DFT results

## a-Hf$_{0.5}$Zr$_{0.5}$O$_{2}$/a-SiO$_{2}$ stack, Zr atom (bonded to 5 O at 2.01 to 2.33 Å and 1 Hf at 3.63 Å; 1.9 Å from the defect's centre; 3.7 Å into the amorphous Hf0.5Zr0.5O2 from the interface) at an O vacancy (charge 0; 2.7 Å into the amorphous Hf0.5Zr0.5O2 from the interface) in a stack
PBEsol ΔSCF on HSE06 geometries results
remark: atoms' shifts narrowly missed their lab check; one small model of the interface
core-level Zr 3d binding-energy shift (relative to the same atom without the defect): -0.96 eV
initial-state part of the Zr 3d shift (relative to the same atom without the defect): -0.31 eV
final-state (screening) part of the Zr 3d shift (relative to the same atom without the defect): -0.65 eV

## slab of orthorhombic Hf$_{0.5}$Zr$_{0.5}$O$_{2}$ between the (001) faces of two tungsten electrodes, Zr atom (bonded to 6 O at 2.07 to 2.53 Å and 1 H at 2.31 Å; bonded to the added H; 2.5 Å into the orthorhombic Hf0.5Zr0.5O2 from the electrode's outer plane that the polarization points away from) at interstitial H (1.5 Å into the orthorhombic Hf0.5Zr0.5O2 from the electrode's outer plane that the polarization points away from) in a stack
PBEsol ΔSCF on r2SCAN geometries results
remark: atoms' shifts narrowly missed their lab check; one small model of the interface; without the defect, a final state screened by an electron from the metal, up to 1 eV under the poorly screened one; a final state screened by an electron from the metal, up to 1 eV under the poorly screened one
core-level Zr 3d binding-energy shift (relative to the same atom without the defect): 0.21 eV
initial-state part of the Zr 3d shift (relative to the same atom without the defect): 0.12 eV
final-state (screening) part of the Zr 3d shift (relative to the same atom without the defect): 0.09 eV